We ran PBEsol on WMo2 (#2) and found that its DOS within ~0.2 eV of E_F is 0.575 states/eV per atom. We ran MS-B86bl on TaTi5C3N3 (#99) and found that its enthalpy of formation is -1.22 eV/atom. When CaCd2ZnSe4 (#160) (pressurized to 2 GPa) is calculated with HSE06, the average volume per atom is 27.9 Å3/atom. We ran PET-MAD-S 1.6+D3(BJ) (machine-learned potential) on Sb2S2Se (#166) (-0.75% equibiaxial strain in (0001)) and found that its strain energy per atom is 0.664 meV atom⁻¹ and its average of the two in-plane principal stresses (tension taken as positive) is -0.573 GPa. When ordered In0.75Ga0.25P0.75Sb0.25 (#6) is calculated with r2SCAN+SOC, the enthalpy of formation is -0.30 eV/atom. We ran WC on BaZn3In (#107) and found that its DOS within ~0.2 eV of E_F is 0.614 states/eV per atom. When PtN2O2 (#166) (+3% equibiaxial strain in (0001)) is calculated with rev-vdW-DF2, the strain energy per atom is 16.74 meV atom⁻¹ and the average of the two in-plane principal stresses (tension taken as positive) is 6.538 GPa. When ordered CdNSe1.5S1.5 (#1) is calculated with r2SCAN (remark: doubtful: it includes the strain energy of another functional's geometry), the enthalpy of formation is 0.18 eV/atom.